According to DFT-HSE06, Bi₂(SO₄)₃ [C2/c] has a theoretical lowest direct bandgap of 6.05 eV.